Calculated properties

Q: What does ωB97M-V//r²SCAN+rVV10 give for B2H6 adsorbed on bare Cu2O(111) (coverage 0.81 per nm², reacted: 1 of its B on 1 Cu, 1 of its B on 1 O, 2 of its H on 1 Cu, rearranged, and in the adsorbate 1 B-H bond opened) (remark: not checked against measurements; other products may be lower)?
A: The ΔE_ads, reactive, from the gas phase (exothermic < 0) is -1.72 eV.

Q: What does rev-vdW-DF2 on r²SCAN+rVV10 geometries give for one HF molecule in standard-density a-SiO2 network prepared by the bond-switch technique (most stable site in a single supercell, center 2.49 Å from the nearest unperturbed host atom, shortest guest–host distance d(H–O) = 1.62 Å) (remark: not checked against measurements; the glass is a bond-switching model)?
A: The ΔE_sol (free gas → dissolved state, negative if exothermic) is -0.48 eV.

Q: What does HSE06 give for Al-site Y adjacent to a missing N atom in wurtzite AlN (charge +2, spin 1/2, about Cs symmetry, nucleus: N with 4 Al at 1.84 to 1.92 Å, 1.84 Å from the atom with the most spin, mean of 2 alike)?
A: The isotropic ¹⁴N hfcc is 7.87 MHz, the nitrogen-14 anisotropic hyperfine parameter (A∥ − a)/2 is 2.02 MHz, the ¹⁴N nuclear quadrupole coupling constant is 0.47 MHz, the η is 0.44, the spin-up minus spin-down electron count in the atom's Voronoi cell is 0.039 electrons and the s contribution to the site's PAW-sphere spin magnetisation is 0.003 electrons.

Q: What does r²SCAN+rVV10 give for the reaction SiH2(NEt2)2 → SiH2(NEt2)* + NEt2* (dissociative adsorption) on m-HfO2(-111) (clean) (slab model with a 1.31 nm² lateral cell) (remark: this method missed its lab check on barriers; a higher saddle may lie on the way)?
A: The activation energy from the adsorbed state is 0.16 eV, the ΔE_TS with reactants at infinite separation as reference is -1.80 eV, the reverse barrier is 0.03 eV and the overall energy barrier (largest rise from any state to a later one) is 0.16 eV.

Q: What does r²SCAN with HSE06 band edges give for a C interstitial in luzonite Ga0.75Al0.25As (P-43m, #215) (ordered alloy) (remark: a lower state may be missing; such peaks were too low in GaN)?
A: The luminescence band maximum for radiative capture of a hole by the defect with charge -1 is 0.69 eV.

Task: estimate the HSE06 result for Sn-site Cr in cassiterite (SnO2) (lowest-energy structure taken separately for each charge) (remark: the spin is unsure; not checked against measurements).
Answer: ΔV_rel (q = +1, E_F = E_V) -9.7 Å³ and relaxation volume at charge +1, Fermi level at the bottom of the conduction band -0.9 Å³

Q: What does LAK on r²SCAN geometries give for an O atom (bonded to 1 In and 2 Ga; 3.69 Å from the defect) at interstitial H (charge +1; as a hydroxyl; nearest metals Ga at 2.3 Å, Ga at 2.4 Å, Ga at 2.7 Å, Ga at 2.8 Å and In at 2.9 Å) in amorphous In-Ga-O with In:Ga = 1:1 (remark: such values missed their lab check; a learned potential made the glass)?
A: The nuclear quadrupole coupling constant C_Q of ¹⁷O is 5.10 MHz.

Q: What does optB86b-vdW give for a bilayer of GaSe-type Ga2SSe (Se-Ga-Ga-S from the bottom) on PtSe2 sliding from AbC AbbA to AbC BccB stacking (stacking order: bottom → top, anions: uppercase, in-plane lattices: strained to match) (remark: not checked against measurements; sensitive to the choice of valence shells)?
A: The interlayer binding energy (in AbC AbbA stacking) is 20.29 meV/Å², the sliding barrier out of AbC AbbA stacking is 17.25 meV per unit cell, the interlayer sliding barrier per unit area leaving AbC AbbA stacking is 1.458 meV Å⁻², the energy barrier to sliding out of AbC BccB stacking is 15.01 meV per unit cell and the peak interlayer shear stress (out of AbC AbbA stacking) is 359 MPa.

Task: estimate the r²SCAN+rVV10//rev-vdW-DF2 result for the decomposition of WOF4* to WOF3* + F* over silicon-terminated tetragonal WSi2(112) with preadsorbed hydrogen (7.2 atoms/nm²) (slab area 1.24 × 10⁻¹⁴ cm² per cell) (remark: the same calculation in rev-vdW-DF2 missed its lab check on clean surfaces' barriers; the barrier may be too high, as the path starts above the reactants' lowest state; the layer rearranges into a higher form than its reference, and a lower one may exist; any barrier to entering the layer is left out).
Answer: apparent activation barrier, referenced to the gas-phase reactant 0.17 eV

Q: What does r²SCAN give for Os diffusion via vacancies in cubic CoSi2 (Fm-3m, #225) (occupying the Co lattice site, associated with a missing Co atom) (remark: this method missed its lab check; an upper bound)?
A: The activation energy for diffusion with a frozen-in vacancy concentration is 2.09 eV.

Q: What does r²SCAN give for an O atom (bonded to 3 Ga; 3.04 Å from the defect) at an O vacancy (charge 0; the missing O was bonded to 3 Ga; nearest metals Ga at 1.5 Å, Ga at 1.8 Å, Ga at 2.4 Å, Zn at 3.2 Å and Ga at 3.5 Å) in amorphous Ga-Zn-O with Ga:Zn = 5:1 (remark: not checked against measurements; a learned potential made the glass; with the core hole its sign may differ)?
A: The O 1s XPS binding energy shift (initial-state approximation) referenced to the mean of all O sites in the defect-free film is 0.17 eV and the O 1s binding energy shift without final-state effects, relative to the same atom in the absence of the defect is -0.35 eV.

Task: estimate the DD-RSH-CAM result for Sc-site Ir in cubic Sc2O3 (Ia-3, #206) (8a site, CN = 6 (O), d_avg = 2.12 Å).
Answer: spectral width of the emission at room temperature (e⁻ capture, initial q = +1) 0.71 eV

Q: What does ωB97M-V/SMD//B3LYP-D4 give for Si-O bond rupture in the Si(C6H5)(OH)2-OSiH3 model cluster by H3PO4-assisted water attack in aqueous solution, representing a low-k film or a silane monolayer (explicit solvation by 3 further H2O, 1 mol dm⁻³ etchant, by an associative mechanism) (remark: this method missed its lab check)?
A: The activation free energy at 25 °C (largest rise from the reactants or any earlier minimum) is 87.7 kJ/mol, the log10 of the pseudo-first-order Eyring rate constant per bond in s⁻¹ at 25 °C and 1 mol/L etchant is -2.6 and the log10 of the bimolecular Eyring rate constant per bond (L mol⁻¹ s⁻¹, 25 °C, dilute limit) is -2.6.

Task: estimate the rev-vdW-DF2 result for an ordered monolayer of the amine C10H6F17N (R-NH2 → RNH2*, R = 1H,1H,2H,2H-perfluorodecyl) on bare wurtzite ZnO(10-10) (2.98 molecules per nm², 1 per cell) (remark: not checked against measurements).
Answer: per-molecule reaction energy ΔE_r (from the uncoated surface and gaseous reactant, ΔE_r < 0 favorable) -2.15 eV and grafting energy per unit area from the vapour onto the ungrafted surface (negative = favourable) -6.4 eV/nm²

Q: What does DD-PBE0 on HSE06 geometries give for Ga-site Mn adjacent to a F interstitial in hexagonal GaN (charge +2, spin 1/2, about Cs symmetry, nucleus: Mn with 4 N at 1.56 to 1.90 Å, part of the defect and with the most spin) (remark: not checked against measurements; may be spin-contaminated)?
A: The nuclear quadrupole coupling constant of ⁵⁵Mn is -29.4 MHz.

Task: estimate the PBEsol on HSE06 geometries result for an O vacancy with added F (charge +1; 5.5 Å into the amorphous HfO2 from the interface; nearest its centre are F at 0.0 Å, Hf at 2.1 Å and Hf at 2.1 Å) in a stack of amorphous HfO2 on amorphous In2O3 (remark: atoms' shifts narrowly missed their lab check; one small model of the interface).
Answer: defect-induced ΔE_B(Hf 4f) (initial state, one atom 2.1 Å from the defect center, lower of 2 distinct values there) 0.53 eV, defect-induced chemical shift of the hafnium 4f binding energy (initial state, one atom, higher-valued of 2 environments at 2.1 Å from the defect centre) 0.70 eV, defect-induced initial-state ΔE_B(O 1s) for one atom at a distance of 2.6 Å from the defect center 0.09 eV, defect-induced initial-state ΔE_B(O 1s) for one atom at a distance of 2.7 Å from the defect center 0.19 eV, defect-induced ΔE_B(O 1s) (initial state, one atom 2.9 Å from the defect center, lower of 2 distinct values there) 0.07 eV and defect-induced chemical shift of the oxygen 1s binding energy (initial state, one atom, higher-valued of 2 environments at 2.9 Å from the defect centre) 0.18 eV